First-principles data

With a collision-limit estimate on r²SCAN-D4//PBE0-D3(BJ), we obtain for the gas-phase reaction WCl(NMe2)5 → WCl(NMe2)4 + NMe2 (remark: not checked against measurements) a maximum possible log10 k∞ at 200 °C, k∞ in s⁻¹ of -0.4, a maximum possible log10 k∞ at 300 °C, k∞ in s⁻¹ of 3.3 and a maximum possible log10 k∞ at 400 °C, k∞ in s⁻¹ of 5.9.

With a collision-limit estimate on ωB97M(2)//PBE0-D3(BJ), we obtain for the gas-phase reaction Ge(iPrCp)2 → Ge(iPrCp) + iPrCp (remark: not checked against measurements) a maximum possible log10 k∞ at 200 °C, k∞ in s⁻¹ of -9.6, a maximum possible log10 k∞ at 300 °C, k∞ in s⁻¹ of -4.1 and a maximum possible log10 k∞ at 400 °C, k∞ in s⁻¹ of -0.3.

Calculations on the gas-phase reaction CuCp → Cu + Cp with a collision-limit estimate on ωB97M(2)//PBE0-D3(BJ) (remark: not checked against measurements) yield a maximum possible log10 k∞ at 200 °C, k∞ in s⁻¹ of -10.3, a maximum possible log10 k∞ at 300 °C, k∞ in s⁻¹ of -5.5 and a maximum possible log10 k∞ at 400 °C, k∞ in s⁻¹ of -2.1.

With a collision-limit estimate on CCSD(T)//PBE0-D3(BJ), we obtain for the gas-phase reaction BMe2 → BMe + Me (remark: not checked against measurements) a maximum possible log10 k∞ at 200 °C, k∞ in s⁻¹ of -16.1, a maximum possible log10 k∞ at 300 °C, k∞ in s⁻¹ of -10.3 and a maximum possible log10 k∞ at 400 °C, k∞ in s⁻¹ of -6.3.

With a collision-limit estimate on CCSD(T)//PBE0-D3(BJ), we obtain for the gas-phase reaction [AlH2(OEt)]2 → 2 AlH2(OEt) (remark: not checked against measurements) a maximum possible log10 k∞ at 200 °C, k∞ in s⁻¹ of -7.7, a maximum possible log10 k∞ at 300 °C, k∞ in s⁻¹ of -2.8 and a maximum possible log10 k∞ at 400 °C, k∞ in s⁻¹ of 0.6.

With a collision-limit estimate on ωB97M-V//PBE0-D3(BJ), we obtain for the gas-phase reaction GeH2(OMe2) → GeH2 + Me2O (remark: not checked against measurements) a maximum possible log10 k∞ at 200 °C, k∞ in s⁻¹ of 9.3, a maximum possible log10 k∞ at 300 °C, k∞ in s⁻¹ of 10.6 and a maximum possible log10 k∞ at 400 °C, k∞ in s⁻¹ of 11.4.

With a collision-limit estimate on PBE0-D3(BJ), we obtain for the gas-phase reaction W(CO)5(thf) → W(CO)4(thf) + CO (thf: tetrahydrofuran) (remark: not checked against measurements) a maximum possible log10 k∞ at 200 °C, k∞ in s⁻¹ of -0.9, a maximum possible log10 k∞ at 300 °C, k∞ in s⁻¹ of 2.4 and a maximum possible log10 k∞ at 400 °C, k∞ in s⁻¹ of 4.7.

Calculations on the gas-phase reaction BiCl2(OH) → BiCl2 + OH with a collision-limit estimate on PBE0-D3(BJ) (remark: not checked against measurements) yield a maximum possible log10 k∞ at 200 °C, k∞ in s⁻¹ of -15.0, a maximum possible log10 k∞ at 300 °C, k∞ in s⁻¹ of -9.4 and a maximum possible log10 k∞ at 400 °C, k∞ in s⁻¹ of -5.4.

Calculations on the gas-phase reaction LaCl2(NMe2) → LaCl2 + NMe2 with a collision-limit estimate on ωB97M(2)//PBE0-D3(BJ) (remark: not checked against measurements) yield a maximum possible log10 k∞ at 200 °C, k∞ in s⁻¹ of -21.7, a maximum possible log10 k∞ at 300 °C, k∞ in s⁻¹ of -14.6 and a maximum possible log10 k∞ at 400 °C, k∞ in s⁻¹ of -9.6.

Calculations on the gas-phase reaction LaCp2(NCO) → LaCp2 + NCO with a collision-limit estimate on r²SCAN-D4//PBE0-D3(BJ) (remark: not checked against measurements) yield a maximum possible log10 k∞ at 200 °C, k∞ in s⁻¹ of -37.5, a maximum possible log10 k∞ at 300 °C, k∞ in s⁻¹ of -27.9 and a maximum possible log10 k∞ at 400 °C, k∞ in s⁻¹ of -21.2.

Calculations on the gas-phase reaction Zr(iPr)(OMe)3 → Zr(OMe)3 + iPr with a collision-limit estimate on ωB97M(2)//PBE0-D3(BJ) (remark: not checked against measurements) yield a maximum possible log10 k∞ at 200 °C, k∞ in s⁻¹ of -8.6, a maximum possible log10 k∞ at 300 °C, k∞ in s⁻¹ of -3.5 and a maximum possible log10 k∞ at 400 °C, k∞ in s⁻¹ of 0.0.

Calculations on the gas-phase reaction Al(SMe)3 → Al(SMe)2 + SMe with a collision-limit estimate on r²SCAN-D4//PBE0-D3(BJ) (remark: not checked against measurements) yield a maximum possible log10 k∞ at 200 °C, k∞ in s⁻¹ of -19.2, a maximum possible log10 k∞ at 300 °C, k∞ in s⁻¹ of -12.4 and a maximum possible log10 k∞ at 400 °C, k∞ in s⁻¹ of -7.6.